{"compound": "cubic vanadium monoxide", "method": "BLYP", "spin magnetic moment μ_S on the vanadium atom [Bohr magnetons]": 1.83}